reaction AlH3(N(CH3)3)* → AlH3* + N(CH3)3* on Al-terminated Al3Ta(110) precovered with 5.7 I per nm², supercell area of 1.4 nm²
functional: RPBE//rev-vdW-DF2
remark: the surface itself rearranges; the layer rearranges into a higher form than its reference, and a lower one may exist; only an estimate, as no saddle converged
ETS relative to the gas-phase reactant: 0.60 eV

reaction Mo(CH2CHCH2)Cp(CO)2* → Mo(CH2CHCH2)Cp(CO)* + CO* on Mo(321) precovered with 1.8 (Cp) per nm², supercell area of 1.67 nm²
functional: r2SCAN+rVV10//rev-vdW-DF2
remark: the same calculation in rev-vdW-DF2 missed its lab check on clean surfaces' barriers
ETS relative to the gas-phase reactant: -5.39 eV

transfer of one hydrogen atom from Rh(CH2CHCH2)(CO)2* to the surface, leaving Rh(CH2CHCH)(CO)2*, on RhAl(110) (Al/Rh-terminated, 2.0 preadsorbed CH3CH(CH2)CH3/nm²), supercell area of 1.01 nm²
functional: r2SCAN+rVV10//rev-vdW-DF2
remark: the same calculation in rev-vdW-DF2 missed its lab check on clean surfaces' barriers; the barrier may be too high, as the path starts above the reactants' lowest state
ETS relative to the gas-phase reactant: -2.57 eV
TS energy shift, covered minus clean surface, gas-referenced: -0.34 eV

reaction Ir(MeCp)(chd)* → Ir(cyclo[C(CH2)CHCHCHCH])(chd)* + H* on Ir(211) precovered with 7.7 NH per nm², 1.82 nm² cell, chd: 1,3-cyclohexadiene
functional: r2SCAN+rVV10//rev-vdW-DF2
remark: the same calculation in rev-vdW-DF2 missed its lab check on clean surfaces' barriers
ETS relative to the gas-phase reactant: -1.44 eV

the reaction Ru(Me-amd)2(CO)2* → Ru(CH3NC(CH3)NCH2)(Me-amd)(CO)2* + H* on Ru(10-15) precovered with 5.9 CO per nm², 1.69 nm² cell, Me-amd: N,N'-dimethylacetamidinate
functional: r2SCAN+rVV10//rev-vdW-DF2
remark: the same calculation in rev-vdW-DF2 missed its lab check on clean surfaces' barriers; any barrier to entering the layer is left out
ETS relative to the gas-phase reactant: -5.22 eV

reaction Rh(MeCp)(chd)* → Rh(cyclo[C(CH2)CHCHCHCH])(chd)* + H* on Rh(211) precovered with 1.7 (MeCp) per nm², 1.78 nm² cell, chd: 1,3-cyclohexadiene
functional: r2SCAN+rVV10//rev-vdW-DF2
remark: the same calculation in rev-vdW-DF2 missed its lab check on clean surfaces' barriers; the layer has a lower arrangement that the search missed; the slab's lower magnetic state isn't used
ETS relative to the gas-phase reactant: -2.40 eV
TS energy shift, covered minus clean surface, gas-referenced: 0.87 eV

Si2Cl6* → SiCl2SiCl3* + Cl* step on Si-terminated C54-TiSi2(111) at an Cl precoverage of 8.8 nm⁻², supercell area of 1.36 nm²
functional: rev-vdW-DF2
remark: this method missed its lab check on clean surfaces' barriers; the layer has a lower arrangement that the search missed; the surface itself rearranges; counts from the reactant's rearranged layer; the search may have missed a lower arrangement of the layer; may include a further rebuilding of the surface
ETS relative to the gas-phase reactant: 1.41 eV

the reaction RuF5* → RuF4* + F* on Al-terminated RuAl(100) precovered with 5.6 CH3 per nm², 1.07 nm² cell
functional: r2SCAN+rVV10//rev-vdW-DF2
remark: the same calculation in rev-vdW-DF2 missed its lab check on clean surfaces' barriers; the layer rearranges into a higher form than its reference, and a lower one may exist; any barrier to entering the layer is left out
ETS relative to the gas-phase reactant: -7.05 eV

reaction ScCp2Cl* → Sc(cyclo[CCHCHCHCH])CpCl* + H* on Al/Sc-terminated Al3Sc(111) precovered with 6.9 Cl per nm², supercell area of 2.03 nm²
functional: optB88-vdW//rev-vdW-DF2
remark: the same calculation in rev-vdW-DF2 missed its lab check on clean surfaces' barriers; any barrier to entering the layer is left out
ETS relative to the gas-phase reactant: -0.12 eV

the reaction Al(CH3)2Cl* → Al(CH3)2* + Cl* on Al-terminated θ-CuAl2(001) precovered with 6.8 I per nm², 1.46 nm² cell
functional: RPBE//rev-vdW-DF2
remark: the saddle has no imaginary mode on a rigid slab; the surface itself rearranges; any barrier to entering the layer is left out
ETS relative to the gas-phase reactant: 1.49 eV

MoF6* → MoF5* + F* on Mo-precovered, Si-terminated tetragonal MoSi2(112) (19.4 Mo/nm²), supercell area of 1.24 nm²
functional: r2SCAN+rVV10//rev-vdW-DF2
remark: the same calculation in rev-vdW-DF2 missed its lab check on clean surfaces' barriers; further bonds break past the saddle
ETS relative to the gas-phase reactant: -6.30 eV

reaction IrCl3* → IrCl2* + Cl* on Si-terminated IrSi(011) (axes b < a < c) precovered with 3.8 N(CH3)2 per nm², supercell area of 1.57 nm²
functional: optB88-vdW//rev-vdW-DF2
remark: the same calculation in rev-vdW-DF2 missed its lab check on clean surfaces' barriers; the saddle has no imaginary mode on a rigid slab; the layer rearranges into a higher form than its reference, and a lower one may exist; an earlier saddle may be higher
ETS relative to the gas-phase reactant: -4.09 eV